Computed values

According to HSE06, Ba$_{2}$WMoO$_{8}$ (I$\bar{4}$) has a cell parameter a of 5.638 Å and a unit-cell parameter c of 12.77 Å.

According to r²SCAN, ordered Ge$_{1.5}$Si$_{1.5}$C (Pm) has a cell parameter a of 5.948 Å, a b-axis length of 3.515 Å, a unit-cell parameter c of 6.206 Å, a crystal density of 4.175 g/cm3, a mean nearest-neighbour distance of 1.989 Å and an angle between the a and c axes of the conventional cell of 91.01 °.